Calculated properties

underdense amorphous InGaZnO4 of density 5.24 g/cm³, H atom (neighbours In at 1.80 Å (which has 5 O); nearest O at 2.61 and 2.66 Å) at interstitial H (charge -1; as H on metal; nearest metals In at 1.8 Å, Zn at 2.7 Å, Zn at 2.7 Å, Ga at 2.9 Å and Ga at 3.3 Å); LAK on r2SCAN geometries (remark: such values missed their lab check, which had only other elements; a learned potential made the glass; usually not the lowest form at this charge); quadrupole coupling C_Q of ²H: 0.049 MHz; field-gradient asymmetry η: 0.04